formula, space group, system, theory, remark, ionization potential [eV]
Hg2Zn2S3Te, "P3m1, No. 156", "(11-20)-oriented surface, 4.0 Å thin film", PBEsol, -, 5.69
wurtzite cadmium oxide, -, "(11-20)-oriented surface, 3.6 Å thin film", r²SCAN, -, 6.21
SrCaMgAsSb, "Cmc2_1, No. 36", "(110)-oriented surface, 8.7 Å thin film", HISS, -, 3.46
InSbSe, -, free-standing 2D crystal, PBEsol, doubtful, 5.22
MgPb6S7, "C2/m, No. 12", "(001)-oriented surface, 9.1 Å thin film", LDA, -, 4.87
K2PtSb2, "Cmcm, No. 63", "(010)-oriented surface, 14.5 Å thin film", r²SCAN, -, 2.51
Sb4SeTe5, "P2/m, No. 10", "free-standing 2D crystal, layer count 1", LDA, -, 4.98
CsPbAs, "R3m, No. 160", "(010)-oriented surface, 15.3 Å thin film", r²SCAN, -, 2.93